First-principles data

Within B3LYP-D4/C-PCM, the transition state in the aqueous cleavage of the Si-N bond of Si(OH)2-NH in the ring Si(OH)2NH(SiH2NH)2 (a cluster model of silicon nitride) by water (3 further explicit waters, in pure water, direct path with no adduct; at this point: Si-O forms, Si-N breaks and 3 H transfers) is found to have a Si–N(leaving group) distance of 2.472 Å, an imaginary frequency magnitude of 195 1/cm, a forming Si–O bond distance of 1.884 Å and a bond angle between the attacking and departing groups of 171 deg.
Within r²SCAN, B substitution for Si at the (112)[1$\bar{1}$0] symmetric tilt GB in C11b-type WSi$_{2}$ (substituting for Si on the boundary plane, one solute atom per 0.82 nm²) (remark: not checked against measurements; the solute relaxes over 1 Å off that site) is found to have an energy change on moving the solute from a substitutional site in bulk WSi$_{2}$ to the segregation site of -1.51 eV.
Within transition-state theory on HSE06-D3(BJ)//r²SCAN+rVV10, the reaction C5H13O2Si* + H2 → C5H14O2Si + H* at a full inhibitor layer of trimethoxy(propyl)silane (bound by Si(nPr)(OMe)3 + H* → SiC5H13O2* + CH4O; 2.8 per nm²) on amorphous SiO$_{2}$ surface with an OH density of 4.1 nm⁻² (1.45 nm² cell, gas at 10 Pa) (remark: r2SCAN+rVV10 missed its lab check on layers' densities and losses; one patch of a glass that a learned potential made; the slab has a lower form) is found to have a log10 of the back-reaction rate constant in s⁻¹ at 250 °C of 3.1 and a log10 of the reactive sticking probability at 250 °C of -28.3.
Within HSE06 ΔSCF on r²SCAN geometries, C on O's site next to a vacancy of O in beta-Ga2O3 (C2/m) (charge -2, on the O site with 3 Ga at 1.84 to 1.94 Å and the O site with 4 Ga at 1.87 to 2.07 Å, atom: O with 4 Ga at 1.82 to 2.27 Å, 2.8 Å from the defect) (remark: such values missed their lab check) is found to have an O 1s core-level shift relative to the same site in the perfect crystal of -1.39 eV and an O 1s core-level shift with respect to the site-averaged pristine bulk value of -1.28 eV.